DFT results

hybrid DFT (HSE06) gives Ga2Al2As3Sb [Cmm2] (+3% uniaxial strain along [010]) (remark: without LO-TO splitting) an ω<sub>max</sub>(Γ) of 357 1/cm.
DFT (LDA) predicts that monoclinic BiSb<sub>2</sub>ScSe<sub>2</sub>Te<sub>4</sub> [Pm] (remark: doubtful: it includes the strain energy of another functional's geometry) has a mixing energy relative to ScSb<sub>3</sub>Se<sub>2</sub>Te<sub>4</sub> and ScBi<sub>3</sub>Se<sub>2</sub>Te<sub>4</sub> in the Pm structure of -4.415 meV/atom.